Computed values

Calculations on the ordered Cd0.8Hg0.2S0.8Se0.2(010) surface [Cm, #8] (4.2 Å film) with HSE06 hybrid DFT yield an electron affinity of 3.62 eV.
Calculations on the (11-20) surface of SrPdTe [P-6m2] (9.2 Å film) with GGA-PBEsol yield an electron affinity of 3.21 eV.
With HSEsol, we obtain for the Li5CuO4(100) surface [C2/m, #12] (8.9 Å film) an electron affinity of 4.15 eV.
With r2SCAN+rVV10, we obtain for the (100) surface of Be2SnSiP4 [I-4] (13.1 Å film) an electron affinity of 5.10 eV.
With r2SCAN meta-GGA, we obtain for the rhombohedral NdOF(0001) surface (13.0 Å film) (remark: doubtful: the cell isn't fully relaxed) an electron affinity of 3.22 eV.
With GGA-PBEsol, we obtain for the Mg2GeSe4(101) surface [I-42m, #121] (10.5 Å film) an electron affinity of 4.34 eV.
With optB88-vdW, we obtain for the InGa2P2Sb(010) surface [Imm2, #44] (8.2 Å film) an electron affinity of 4.14 eV.
With HSE06 hybrid DFT, we obtain for the (010) surface of CsNa2F3 [Immm] (11.4 Å film) an electron affinity of 0.74 eV.
Calculations on the CuAlSeTe(010) surface [Cc, #9] (12.2 Å film) with HSE06 hybrid DFT yield an electron affinity of 3.69 eV.
Calculations on the point defect Vac(S) (q = 0) (next to 1 Hf and 2 Zr) in a sheet of HfZr2S3Se3 (27-atom cell) with HSE06 hybrid DFT yield an electron affinity of 4.68 eV.
Calculations on the scheelite GdNbO4(101) surface (14.2 Å film) with HSE06 hybrid DFT yield an electron affinity of 1.15 eV.
With vdW-DF2, we obtain for the NaInSi2O6 clinopyroxene(001) surface (7.7 Å film) an electron affinity of 4.84 eV.